Calculations on WNb2VO8 (space group Pm) with hybrid DFT (HSE06) yield a largest atomic spin magnetic moment of 1.469 μ_B.
Calculations on BaSrZr2O6 (space group I-42m) with DFT (r2SCAN) yield a formation energy from the elements of -3.58 eV per atom.